Simulation summary

formula & symmetry & case & functional & result \\
\hline
LaIrCu & Imma & - & DFT (PBEsol) & volume 17.8 Å³ per atom \\
PtSeBr2 & P21/m & - & rev-vdW-DF2 & formation energy -0.43 eV per atom \\
ordered KSnP0.5Sb0.5 & P3m1 & - & DFT (PBEsol) & elastic constant C33 37.70 GPa; elastic constant C44 15.51 GPa; Poisson's ratio (Hill average) 0.249; longitudinal speed of sound in a polycrystal 3.446 km/s; transverse speed of sound in a polycrystal 1.993 km/s; elastic Debye temperature 206.9 K \\
Pd2InF8 & C2/m & - & PET-MAD-S 1.6 (machine-learned potential) & formation energy -1.87 eV per atom \\
ordered Y2Si1.5Ge0.5O7 & Pm & - & SOGGA11 & mean electron effective mass 0.98 electron masses \\
PdNiAgIn2 & P3m1 & pressure: 4 GPa & PBEsol+DMFT & largest lasting moment of a d shell in the paramagnet 0.058 μB; largest instantaneous moment of a d shell 0.934 μB; mass enhancement of the quasiparticles 1.122 \\
NaBeAs & P-6m2 & - & HSE06 hybrid DFT & calculated band gap 1.07 eV \\
ordered Hf0.2Zr0.8Se2 & P-3m1 & +3% strain along the [11-20] axis, no transverse cell relaxation & rVV10 & energy relative to the unstrained cell 7.458 meV/atom; uniaxial stress, positive in tension 2.973 GPa \\